According to PBEsol, the neutral point defect As(Ga) (site 2 of 6) in Ga₃AlAs₄ (P3m1) (48-atom supercell, referenced to the pure elements) has a ΔEf of 2.0 eV. At the r2SCAN level, the neutral point defect V(Ta) (next to 4 Mo and 4 Ta) in Ta₃Mo₅ (R3m) (32-atom supercell, Ta-rich conditions) shows a ΔEf of 3.5 eV.